Simulation summary

Within r²SCAN, B31 NiSi (temperature: 1680, phases: melt) is found to have a ρ_melt at T = 1680 K from ab initio MD of 5.36 g cm⁻³, an average atomic diffusion coefficient in the melt at 1680 K from ab initio molecular dynamics of 3.6 10⁻⁵ cm²/s and a N(E_F) (liquid, 1680 K, AIMD) of 0.44 per eV and atom.